First-principles data

Task: estimate the PBEsol result for AgTaO3 (R-3c).
Answer: Debye temperature from elastic constants 406.3 K

Q: What does PBEsol give for TiSi3C4 (P-4m2)?
A: The Debye temperature from elastic constants is 788.8 K.

Q: What does PBEsol give for Cd3HgS2Se2 (Pmm2)?
A: The Debye temperature from elastic constants is 185.0 K.

Q: What does revPBE+D3 give for cubic HgF2?
A: The Debye temperature from elastic constants is 236.0 K.

Task: estimate the PBEsol result for Co (Fm-3m).
Answer: Debye temperature from elastic constants 542.6 K
When Co (Fm-3m) is measured, the Debye temperature is 410 K (cubic).

Task: estimate the PBEsol result for Ba2AlTaO6 (P4/mmm).
Answer: Debye temperature from elastic constants 550.4 K

Q: What does PBEsol give for ThCu2 (P6/mmm)?
A: The Debye temperature from elastic constants is 236.5 K.

Q: What does PBEsol give for GeSi3 (P-4m2)?
A: The Debye temperature from elastic constants is 520.9 K.